Formula & Symmetry & Case & Functional & Result \\
\hline
PdRuF$_{6}$ (palladium ruthenium fluoride) & R$\bar{3}$ & - & DFT (r2SCAN) & ferromagnetic stabilization energy relative to the lowest competing magnetic order -32 meV per magnetic atom \\
Mg$_{2}$CdSb$_{2}$ (magnesium cadmium antimonide) & P$\bar{4}$m2 & - & DFT (r2SCAN) & total magnetic moment per atom 0.00 μB/atom \\
TaW5B2H & Amm2 & - & DFT (r2SCAN) & mass density 17.01 g/cm³; ΔE vs. competing phases 125 meV atom⁻¹; E$_{coh}$ per atom 7.11 eV per atom; density of states at the Fermi level 0.39 per eV per atom \\
KCu$_{2}$VS$_{4}$ (potassium copper vanadium sulfide) & Ama2 & - & DFT (PBE) & total magnetic moment per atom 0.00 μB/atom \\
MgN$_{6}$ & P$\bar{4}$n2 & - & hybrid DFT (HSE06) & calculated lowest direct bandgap 5.50 eV \\
YLaCI$_{2}$ & R3m & start: r²SCAN & G0W0@r2SCAN & minimum direct G0W0 band gap (r2SCAN starting point) 1.38 eV; minimum direct gap minus fundamental gap from G0W0 on top of r2SCAN 0.00 eV \\
TaSe$_{2}$Cl$_{2}$ & P$\bar{1}$ & - & hybrid DFT (HSE06) & calculated band-gap energy 1.61 eV \\
Li$_{4}$Bi$_{4}$Cu$_{2}$S$_{9}$ (lithium bismuth copper sulfide) & R$\bar{3}$m & - & r2SCAN+D4 & mass density 5.43 g/cm³; ΔE vs. competing phases 85 meV atom⁻¹; density of states at the Fermi level 0.23 per eV per atom \\